Simulation summary

Task: estimate the HSE06 result for La_{Al} in sapphire (Al2O3) (net spin 2 μB at charge +2 and 1 μB at charge +1).
Answer: trap level Et − Ev (+/2+) 0.38 eV and trap depth Ec − Et (+/2+) 7.74 eV

Q: What does DD-r2SCAN give for a B_{Al}-Hf_{Al} pair in 2H-AlN (in its lowest form at each charge) (remark: not checked against measurements)?
A: The trap level Et − Ev (0/+) is 5.19 eV, the rate of change with pressure of ET − EV for the (+1/0) level is 6 meV/GPa and the d(EC − ET)/dp, +1/0 level is 38 meV/GPa.

Q: What does HSE06 give for a V_{Se}-V_{Zn} pair in sphalerite ZnSe (in its lowest form at each charge) (remark: not checked against measurements)?
A: The trap level Et − Ev (0/+) is 0.09 eV, the rate of change with pressure of ET − EV for the (+1/0) level is -33 meV/GPa and the d(EC − ET)/dp, +1/0 level is 105 meV/GPa.

Q: What does r2SCAN give for V_{N} in cubic BN (net spin 1 μB at charge 0 and 0 μB at charge -1) (remark: this method missed its lab check)?
A: The acceptor ionization energy (-/0) is 4.18 eV and the trap depth Ec − Et (-/0) is 0.81 eV.

Task: estimate the DD-r2SCAN result for N_{O} in monoclinic ZrO2 (on the O site with 3 Zr neighbours at a mean 2.09 Å, net spin 0 μB at charge +5 and 1 μB at charge +4) (remark: it has rearranged away from the named sites).
Answer: trap level Et − Ev (4+/5+) 1.03 eV and trap depth Ec − Et (4+/5+) 4.98 eV

Task: estimate the HISS result for Mn_{Si} in Si2N2O [Cmc2_1, orthorhombic] (net spin 2 μB at charge +1 and 3 μB at charge 0) (remark: this method missed its lab check).
Answer: trap level Et − Ev (0/+) 1.08 eV and donor ionization energy (0/+) 6.35 eV

Q: What does HSE06 give for Ni_{Ta} in ferroelectric LiTaO3 [R3c, rhombohedral] (remark: less sure for a partly filled d or f shell; the host's gap is unsure; this method missed its lab check)?
A: The trap level Et − Ev (-/+) is 1.53 eV and the trap depth Ec − Et (-/+) is 3.89 eV.

Q: What does HISS give for Ti_{B} in cubic BAs [F-43m, cubic] (net spin 0 μB at charge +1 and 1 μB at charge 0, in a metastable form at charge 0) (remark: it has rearranged away from the named sites; this method missed its lab check)?
A: The trap level Et − Ev (0/+) is 0.78 eV and the donor ionization energy (0/+) is 1.37 eV.

Task: estimate the HISS result for N_{O} in ZrSiO4 [I4_1/amd, tetragonal] (net spin 1 μB at charge +4 and 2 μB at charge +3) (remark: it has rearranged away from the named sites; the same atoms are lower as another defect; one charge is never the lowest (negative U); this method missed its lab check).
Answer: trap level Et − Ev (3+/4+) 3.53 eV and trap depth Ec − Et (3+/4+) 3.88 eV

Q: What does HSE06 give for a Zn_{Si}-Cr_{i} pair in diamond cubic Si (net spin 3 μB at charge +1 and 4 μB at charge 0)?
A: The trap level Et − Ev (0/+) is 0.41 eV and the donor ionization energy (0/+) is 0.74 eV.

Task: estimate the PBEsol on r2SCAN geometries result for an extra Ti atom in amorphous Al2O3 (mean over cells' lowest sites) (remark: not checked against measurements; a learned potential made the glass).
Answer: trap level Et − Ev (3+/4+) 1.31 eV and trap level Et − Ev (2+/3+) 2.69 eV

Task: estimate the r2SCAN result for a vacancy of Si next to interstitial H in zinc-blende SiGe [F-43m] (an ordered alloy, net spin 1 μB at charge 0 and 2 μB at charge -1) (remark: the spin is unsure; this method missed its lab check).
Answer: acceptor ionization energy (-/0) 0.27 eV and trap depth Ec − Et (-/0) 0.50 eV